Calculated properties

At the r2SCAN meta-GGA level, ZnHg3S4 in I-42m, tetragonal shows a V/N of 24 Å^3/atom.

According to N12, Ti3Mo3AgCu in R3, rhombohedral has a V/N of 15 Å^3/atom.

According to DFT (PBEsol), Ce3InN in Pm-3m has a V/N of 23 Å^3/atom.

According to MACE-MPA-0 (machine-learned potential), LiFeSn2O6 in R3, rhombohedral (remark: not the ground state) has a V/N of 12 Å^3/atom.

At the BEEF-vdW level, zirconium(IV) selenide in Pbca, orthorhombic shows a V/N of 24 Å^3/atom.

According to N12, Ni6GaAs in P4/mmm, tetragonal has a V/N of 11 Å^3/atom.

According to DFT (PBEsol), Zr3HfCN3 in I4mm, tetragonal has a V/N of 12 Å^3/atom.

According to HSE03, La4Sc in R-3m, rhombohedral (under 1 GPa) has a V/N of 34 Å^3/atom.